Computed values

Crystal & Symmetry & Case & Theory & Remark & Result \\
\hline
YBi$_{2}$Cu$_{3}$O$_{6}$ & C2/m & - & DFT-PBEsol & - & volume 16 Å³ per atom \\
GaAl$_{4}$P$_{2}$As$_{3}$ & R3m & substitutional cadmium on the gallium site, sublattice concentration 1/4 & DFT-PBEsol & doubtful: the moment doesn't fit the electron count, so bands are partly filled on this k-mesh & net spin moment of the cell 0.556 μB; largest spin moment on one atom 0.082 μB \\
V$_{3}$Ag$_{2}$ & I4/mmm & substitutional titanium on the vanadium site (8-fold site), sublattice concentration 1/15 & MS-PBEl & doubtful: it includes the strain energy of another functional's geometry & substitution energy 0.4 eV \\
CdIn$_{2}$O$_{4}$ & I4$_{1}$/amd & substitutional strontium on the cadmium site, sublattice concentration 1/4 & PET-OMat-S (machine-learned potential) & - & substitution energy -3.5 eV \\
ordered Ga$_{0.25}$Al$_{0.75}$N & I-42m & neutral aluminum vacancy defect (site 1 of 2), 40-atom simulation cell, with respect to the elemental phases & MACE-MPA-0+D3(BJ) (machine-learned potential) & - & formation energy 8.9 eV \\
Hf2TaS4Se2 & P3m1 & neutral S vacancy (site 2 of 4), 36-atom cell & rVV10 & doubtful: the average over energy may be far from the value at the Fermi level itself, and can even change the other way & density of states within about 0.4 eV of the Fermi level 0.262 states/eV per atom \\
MgSc$_{4}$Ag$_{5}$ & P4/mmm & substitutional zirconium on the scandium site (site 2 of 2), sublattice concentration 1/16 & DFT-PBEsol & - & density of states within about 0.4 eV of the Fermi level 0.892 states/eV per atom \\
4H-ZnS & - & substitutional vanadium on the zinc site (site 2 of 2), sublattice concentration 1/16 & DFT-HSE06 & - & theoretical gap between filled and empty levels 0.431 eV; net spin moment of the cell 3 μB; largest spin moment on one atom 2.536 μB \\
Ta2MoAlN2 & P4/nmm & Zn substituting for Al, 1 in 8 & r2SCAN+rVV10 & - & density of states within about 0.4 eV of the Fermi level 0.282 states/eV per atom \\
NaLa2IrO6 & P21/c & neutral Li interstitial, 40-atom cell & r2SCAN+D3(BJ) & - & net spin moment of the cell 7 μB; largest spin moment on one atom 0.929 μB \\
KAuCl4 & P21/c & (001) surface, 12.0 Å film & HSE03 & - & electron affinity 4.8 eV \\
Sr$_{2}$Zn$_{3}$SnGe$_{4}$ & P-4m2 & neutral zinc antisite on the germanium site (site 1 of 3), 30-atom simulation cell, with respect to the elemental phases & DFT-PBEsol & doubtful & formation energy 0.4 eV \\
Zr4ZnIn & C2/m & (110) surface, 3.6 Å film & DFT-r2SCAN & - & work function 3.4 eV \\
Mo$_{2}$VSe$_{6}$ & Cm & nanosheet, 1-layer-thick film & rVV10 & - & ionization energy 5.5 eV \\
Ca & - & film with its surfaces parallel to the (0001) planes, thickness ~13 Å, Cd replacing the outermost Ca atoms & DFT-PBEsol & - & mean distance to the nearest neighbour 3.205 Å; height between the outermost atoms 7.757 Å; distance from a replaced site to the nearest atom of the rest of the film 3.205 Å \\
LaScZn$_{4}$ & F-43m & - & DFT-r2SCAN & - & lattice constant a 7.665 Å \\
CdSn5O6 & Pm & - & rev-vdW-DF2 & - & density of states within about 0.4 eV of the Fermi level 0.090 states/eV per atom \\
SnCd2HgS4 & I-4 & - & PET-OMAD-S (machine-learned potential) & - & volume 27 Å³ per atom \\
Pd$_{2}$Au$_{6}$Al(110) & C2/m & 8.7 Å slab & HSE12s & doubtful: it includes the strain energy of another functional's geometry & surface energy 1.1 J/m² \\
MnBSi(010) & P2$_{1}$/m & 4.3 Å slab & DFT-PBEsol & - & mean distance to the nearest neighbour 1.931 Å; distance between the film's outermost nuclei 3.167 Å; shortest distance between two atoms 1.718 Å \\
Co$_{5}$Al$_{6}$ & C2/m & substitutional nickel on the cobalt site (14-fold site), sublattice concentration 1/15 & DFT-PBEsol & - & density of states within about 0.4 eV of the Fermi level 0.465 states/eV per atom \\
YFe$_{2}$O$_{4}$ & C2/m & neutral oxygen vacancy defect (next to 1 Fe), 28-atom simulation cell, with respect to the elemental phases & DFT-r2SCAN & doubtful: a label or description may not fit the structure that was computed & formation energy 4.1 eV \\
MgPtGa$_{3}$ & I4mm & - & DFT-r2SCAN & - & volume 18 Å³ per atom \\
TiGaAl & I41/amd & - & DFT (LDA) & - & bulk modulus 123 GPa \\
Hf$_{2}$FeSi$_{2}$ & C2/m & substitutional aluminum on the silicon site (next to 1 Fe, 7 Hf and 1 Si), sublattice concentration 1/12 & DFT-r2SCAN & - & density of states within about 0.4 eV of the Fermi level 0.491 states/eV per atom \\
B$_{5}$N$_{2}$P$_{2}$As & I-4m2 & substitutional aluminum on the boron site (next to 2 N), sublattice concentration 1/25 & DFT-PBEsol & - & theoretical gap between filled and empty levels 0.000 eV \\
La$_{3}$RhAl$_{3}$Ge$_{2}$ & P31m & neutral germanium vacancy defect, 27-atom simulation cell, with respect to the elemental phases & vdW-DF2 & doubtful: it includes the strain energy of another functional's geometry & formation energy 1.5 eV \\
Sc4RuAg3 & P4/mmm & - & r2SCAN+rVV10 & - & volume 19 Å³ per atom \\
DyAgSn(10-10) & P6$_{3}$mc & 4.1 Å slab & LDA+U & - & magnetic moment 1.8 μB per atom \\
PtAl$_{4}$Ge & P4/mmm & - & DFT-PBEsol & - & density of states within about 0.2 eV of the Fermi level 0.236 states/eV per atom \\
trirutile NiTa$_{2}$O$_{6}$ & - & substitutional rhodium on the nickel site, sublattice concentration 1/4 & DFT-r2SCAN & - & lattice constant a 4.748 Å; lattice constant c 9.099 Å; mean distance from the doped site to its 6 nearest neighbours 2.083 Å; change in volume per atom 0.681 % \\
Pb7S6Se & R-3 & - & GW (G0W0 from r2SCAN) & - & theoretical widest gap near the Fermi level 0.783 eV; theoretical gap between filled and empty levels 0.783 eV \\